Computed values

r²SCAN+rVV10 gives one He atom in bond-switching model of amorphous SiO$_{2}$ at normal density (at one cell's bottleneck, in a ring of 11 Si and 11 O atoms, centred 2.53 Å from the nearest atom of the undisturbed glass, closest contact He to O 2.57 Å, at the transition state) (remark: the glass is a bond-switching model) a net Bader charge of the helium atom of -0.01 e, a maximum atomic displacement of the glass of 0.04 angstrom and a glass-network distortion energy ΔE$_{dist}$ of 0.01 eV.
r²SCAN+rVV10 predicts that one He atom in hydrogenated amorphous silicon carbonitride (SiCN:H) with 21% H (modelled as Si46N32C26H28) (at one cell's lowest site, centred 2.19 Å from the nearest atom of the undisturbed glass, closest contact He to H 2.20 Å, at rest) (remark: the glass is a bond-switching model) has a net Bader charge of the helium atom of -0.02 e, a maximum atomic displacement of the glass of 0.05 angstrom and a glass-network distortion energy ΔE$_{dist}$ of 0.00 eV.
r²SCAN+rVV10 gives one He atom in Ta$_{2}$O$_{5}$ glass (at one cell's lowest site, centred 2.79 Å from the nearest atom of the undisturbed glass, closest contact He to O 2.80 Å, at rest) (remark: a learned potential made the glass) a net Bader charge of the helium atom of -0.01 e, a maximum atomic displacement of the glass of 0.02 angstrom and a glass-network distortion energy ΔE$_{dist}$ of 0.00 eV.
r²SCAN+rVV10 gives one He atom in Al$_{2}$O$_{3}$ glass (at one cell's bottleneck, in a ring of 4 Al and 4 O atoms, centred 1.82 Å from the nearest atom of the undisturbed glass, closest contact He to O 1.96 Å, at the transition state) (remark: a learned potential made the glass) a net Bader charge of the helium atom of -0.06 e, a maximum atomic displacement of the glass of 0.20 angstrom and a glass-network distortion energy ΔE$_{dist}$ of 0.32 eV.
r²SCAN+rVV10 predicts that one He atom in F-doped silicon oxide (SiOF) with 7 at.% F (amorphous Si$_{36}$F$_{8}$O$_{68}$ model) (at one cell's lowest site, centred 2.91 Å from the nearest atom of the undisturbed glass, closest contact He to O 2.92 Å, at rest) (remark: the glass is a bond-switching model) has a net Bader charge of the helium atom of -0.01 e, a maximum atomic displacement of the glass of 0.01 angstrom and a glass-network distortion energy ΔE$_{dist}$ of 0.00 eV.
r2SCAN predicts that the He–vacancy complex in cubic copper (space group Fm-3m) (He next to 12 Cu) has a He Bader charge of -0.09 e and a QTAIM atomic basin volume of He of 5.4 Å^3.